DFT (r2SCAN) gives C14H24Si2 (C2/m) (remark: doubtful) a hole mass (harmonic mean over directions) of 3.004 m_e.

r²SCAN+D4 predicts that C5H7N11O6 (P-1) (at 0.5 GPa) (remark: doubtful) has a hole mass (harmonic mean over directions) of 4.375 m_e.

DFT (r2SCAN) gives scandium sesquiselenide (Sc2Se3) (Fddd) a hole mass (harmonic mean over directions) of 0.352 m_e.

sX-LDA gives K2H2Te (C2/c) (remark: doubtful) a hole mass (harmonic mean over directions) of 4.654 m_e.

DFT (PBEsol) gives CsK2Au3Sb2 (R-3m) a hole mass (harmonic mean over directions) of 0.326 m_e, a shear modulus (Hill average) of 11.61 GPa, a Young's modulus (Hill average) of 29.61 GPa, an elastic constant C11 of 34.01 GPa and an elastic constant C12 of 13.32 GPa.

TM gives BaSrScFeO6 (F-43m) (remark: doubtful: the gap is so narrow that the bands may be inverted) a hole mass (harmonic mean over directions) of 1.230 m_e.

optB88-vdW gives C2H6Br5SeTa (Cmc21) (+0.8% biaxial strain in the (100) plane) a hole mass (harmonic mean over directions) of 2.474 m_e.

DFT (PBEsol) gives Cd2Ti2SnO8 (C2/m) (remark: doubtful) a hole mass (harmonic mean over directions) of 1.392 m_e.